Computed values

With PBEsol on HSE06 geometries, we obtain for a pair made of a F atom occupying an O lattice site and a vacant O site (F_{O}–Va_{O}) in hexagonal La2O3 (P-3m1) (charge -3, spin 1, on the O site with 6 La at a mean 2.73 Å and the O site with 4 La at a mean 2.39 Å, about C1 symmetry, nucleus: La with 6 O at 2.31 to 2.72 Å and 1 F at 2.95 Å, 3.83 Å from the atom with the most spin) (remark: hardly checked against measurements for such a metal; the ground state is unsure; the orbital term is left out, and may be large; the isotropic part lacks core polarization) an isotropic part of the ¹³⁹La hyperfine tensor of 94.6 MHz and an anisotropic ¹³⁹La hyperfine coupling constant b (A∥ = a + 2b) of 10.8 MHz.